Simulation summary

r²SCAN+rVV10//rev-vdW-DF2 predicts that CH3CH2OH* → CH3CH2O* + H* on Rh(111) already carrying 3.0 × 10¹⁴ CH2CHCH2/cm² (slab cell with a surface area of 1.01 nm²) (remark: the same calculation in rev-vdW-DF2 missed its lab check on clean surfaces' barriers; the slab's lower magnetic state isn't used) has an activation energy (Ea) relative to the adsorbed reactant state of 0.63 eV and a reverse activation barrier from the separately adsorbed products of 1.00 eV.

RPBE//rev-vdW-DF2 gives N2H4(ads) → NH2NH(ads) + H(ads) on acetylacetonate-covered Mo(321) (1.8 ligands/nm²) (1.67 nm² cell, acac: acetylacetonate) (remark: the layer has a lower arrangement that the search missed) an activation energy (Ea) relative to the adsorbed reactant state of 0.66 eV and a reverse activation barrier from the separately adsorbed products of 1.27 eV.

r²SCAN+rVV10//rev-vdW-DF2 predicts that the reaction Ir(C2H4)2(acac)* → Ir(CH3C(O)CC(CH3)O)(C2H4)2* + H* on Ir(211) precovered with 6.6 CH3 per nm² (1.82 nm² cell, acac: acetylacetonate) (remark: the same calculation in rev-vdW-DF2 missed its lab check on clean surfaces' barriers; the barrier may be far too high, as the path may not begin at the reactant's lowest pose; DFT didn't follow the whole path) has an activation energy (Ea) relative to the adsorbed reactant state of 1.23 eV and an apparent activation energy relative to the gas-phase reactant of 0.34 eV.

RPBE//rev-vdW-DF2 predicts that the reaction Ni(CH2CHCH2)(Cp)* → Ni(cyclo[CCHCHCHCH])(CH2CHCH2)* + H* on Al/Ni-terminated NiAl(110) precovered with 2.1 CH3CH(CH2)CH3 per nm² (slab cell with a surface area of 0.94 nm²) (remark: the reactant is unbound in this method, so this means little) has an activation energy (Ea) relative to the adsorbed reactant state of 1.46 eV.

RPBE//rev-vdW-DF2 gives RuCl2(CO)3* → RuCl2(CO)2* + CO* on Ru(0001) precovered with 7.9 O atoms/nm² (slab cell with a surface area of 1.02 nm²) an activation energy (Ea) relative to the adsorbed reactant state of 0.52 eV, an apparent activation energy relative to the gas-phase reactant of 0.18 eV and a transition-state energy relative to that on the clean surface, both referenced to the gas phase of 2.68 eV.

optB88-vdW//rev-vdW-DF2 predicts that the dissociation of adsorbed HfH(NH) into adsorbed Hf(NH) and H on the Hf/N-terminated HfN(100) surface (remark: the same calculation in rev-vdW-DF2 missed its lab check) has an activation energy (Ea) relative to the adsorbed reactant state of 1.02 eV.

rev-vdW-DF2 predicts that the dissociation of adsorbed AlHCl2 into adsorbed AlHCl and Cl on the Al/Ru-terminated RuAl(110) surface (remark: this method missed its lab check) has an activation energy (Ea) relative to the adsorbed reactant state of 0.14 eV and an apparent activation energy relative to the gas-phase reactant of -2.78 eV.

rev-vdW-DF2 predicts that the fragmentation of surface-bound CH3NC(CH2)NCH3 into CH3NCNCH3 and CH2 adsorbates on Si-terminated CoSi2(111) after preadsorption of 5.4 × 10¹⁴ Cl atoms/cm² (slab cell with a surface area of 1.12 nm²) (remark: this method missed its lab check on clean surfaces' barriers; the surface itself rearranges; the layer rearranges into a lower form than its reference; the layer has a lower arrangement that the search missed; counts from the reactant's rearranged layer; the barrier may be too low, as DFT didn't follow the whole path) has an activation energy (Ea) relative to the adsorbed reactant state of 1.06 eV and a reverse activation barrier from the separately adsorbed products of 1.17 eV.

rev-vdW-DF2 predicts that the reaction Al(N(CH3)2)3* → Al(N(CH3)2)2* + N(CH3)2* on Al-terminated Ni2Al3(10-11) (remark: this method missed its lab check) has an activation energy (Ea) relative to the adsorbed reactant state of 0.89 eV and an apparent activation energy relative to the gas-phase reactant of -2.27 eV.

optB88-vdW//rev-vdW-DF2 gives the reaction TiCpCl3* → TiCpCl2* + Cl* on Si-terminated C54-TiSi2(111) precovered with 8.8 Si per nm² (slab cell with a surface area of 1.36 nm²) (remark: the same calculation in rev-vdW-DF2 missed its lab check on clean surfaces' barriers) an activation energy (Ea) relative to the adsorbed reactant state of 0.36 eV, an apparent activation energy relative to the gas-phase reactant of -0.36 eV and a transition-state energy relative to that on the clean surface, both referenced to the gas phase of -0.18 eV.